Simulation summary

According to r2SCAN, interstitial N in a stack of monoclinic HfO2(010) between Mo(110) electrodes with 5.6 more O per nm² (10.3 Å from the electrode's outer plane at interface 2, in the monoclinic HfO2, 9.4×10¹³ per cm²) (remark: one site in one model) has a defect charge state with E_F aligned to the electrode Fermi level of -1 e, a number of electrons transferred from the defect to the electrode (Bader) of -0.37, a Bader partial charge of N of -0.94 e and a distance from the N atom to its nearest bonded neighbour, O of 1.510 Å.
According to HSE06, Al replacing Ta in the TiN(001) / a-Ta2O5 / TiN(001) stack with 5.2 O atoms per nm² in excess (10.0 Å from the electrode's outer plane at interface 1, in the amorphous Ta2O5, at a site bonded to 7 O, 8.6×10¹³ per cm²) (remark: one site in one model) has a defect charge state with E_F aligned to the electrode Fermi level of -2 e, a number of electrons transferred from the defect to the electrode (Bader) of -0.56, a distance from the Al atom to its nearest bonded neighbour, O of 1.810 Å and a Bader partial charge of Al of 2.59 e.